At the r2SCAN level, Sb_Bi in Ba₄Bi₃ (#220) (1/12 substitution) (remark: doubtful) shows a density of electronic states g(E) within roughly 0.4 eV on either side of the Fermi level of 0.624 states/eV per atom.